formula & case & method & remark & P$_{z}$(film center)/P$_{z}$(bulk) [%] \\
\hline
tetragonal (P4mm) PbTiO$_{3}$(001) sandwiched between short-circuited Pt(001) electrodes & 17 cation planes thick, ending in TiO2, at -1% biaxial strain, fcc Pt strained to fit the film, abrupt single-domain model & r2SCAN+rVV10 & not checked against measurements & 100 \\
a shorted capacitor of tetragonal (P4mm) PbTiO3 (001) between Al(001) electrodes & 17 cation planes thick, ending in PbO, fcc Al strained to fit the film, abrupt single-domain model & r2SCAN+rVV10 & not checked against measurements; a band edge is near the Fermi level in r2SCAN+rVV10, so carriers may spill into the film & 96 \\
wurtzite AlN(0001) capacitor with shorted NiSi$_{2}$(110) electrodes & 8 cation planes thick, fluorite-type NiSi2 strained to fit the film, abrupt single-domain model & r2SCAN+rVV10 & not checked against measurements; an electrode reconstructed & 101 \\
tetragonal (P4mm) PbZr$_{0.5}$Ti$_{0.5}$O$_{3}$(001) sandwiched between short-circuited Pt(001) electrodes & 17 cation planes thick, ending in PbO, ordered alloy, fcc Pt strained to fit the film, abrupt single-domain model & r2SCAN+rVV10 & not checked against measurements & 97 \\
Pt(111)/wz-Al$_{0.67}$Sc$_{0.33}$N(0001)/Pt(111) heterostructure under short-circuit conditions & 8 cation planes thick, ordered alloy with zigzag chains of the rarer cation, fcc Pt strained to fit the film, abrupt single-domain model, with 1/3 N removed and 1/3 O added for each outermost cation at its top interface, polarized away from the top interface & r2SCAN+rVV10 & not checked against measurements & 101 \\
tetragonal (P4mm) PbZr$_{0.5}$Ti$_{0.5}$O$_{3}$(001) sandwiched between short-circuited Cu(001) electrodes & 17 cation planes thick, ending in (Zr,Ti)O2, ordered alloy, fcc Cu strained to fit the film, abrupt single-domain model & r2SCAN+rVV10 & not checked against measurements & 92 \\
a shorted capacitor of polar (Pca21) ZrO2 (001) between N-ended VN(111) electrodes & 8 cation planes thick, rock-salt VN strained to fit the film, abrupt single-domain model, polarization counted from cubic fluorite & r2SCAN+rVV10 & not checked against measurements; the electrode is strained by up to 5.0%; an electrode reconstructed & 116 \\
tetragonal (P4mm) BaTiO$_{3}$(001) sandwiched between short-circuited V(001) electrodes & 16 cation planes thick, ending in TiO2 below and BaO above, bcc V strained to fit the film, abrupt single-domain model, polarized away from the top interface & r2SCAN+rVV10 & not checked against measurements; the electrode is strained by up to 5.9%; carriers spilled into the film in r2SCAN+rVV10, so barriers and fields reflect a pinned band edge, not the interface & 106 \\
a shorted capacitor of wurtzite AlN (0001) between Au(111) electrodes & 8 cation planes thick, fcc Au strained to fit the film, abrupt single-domain model & r2SCAN+rVV10 & not checked against measurements; the electrode is strained by up to 6.6% & 98 \\
capacitor stack at 0 V (film: wurtzite GaN (0001), both electrodes: N-terminated WN (0001)) & 8 cation planes thick, NiAs-type WN strained to fit the film, abrupt single-domain model & r2SCAN+rVV10 & not checked against measurements; an electrode reconstructed & 100 \\
a shorted capacitor of wurtzite AlN (0001) between CoAl(110) electrodes & 8 cation planes thick, CsCl-type CoAl strained to fit the film, abrupt single-domain model & r2SCAN+rVV10 & not checked against measurements & 101 \\
short-circuited Ru(0001)/Hf$_{0.5}$Zr$_{0.5}$O$_{2}$(111)/Ru(0001) capacitor with a polar Pca2_1 film & 6 cation planes thick, ordered alloy, hcp Ru strained to fit the film, abrupt single-domain model, polarization counted from cubic fluorite, with 1/4 O added for each outermost cation at its top interface, polarized away from the top interface & r2SCAN+rVV10 & not checked against measurements & 107 \\